{"formula": "LiCe2RuO6", "sg": "C2/m", "xc": "SevenNet-l3i5 (machine-learned potential)", "remark": "without LO-TO splitting", "top zone-centre optical mode [cm⁻¹]": 566}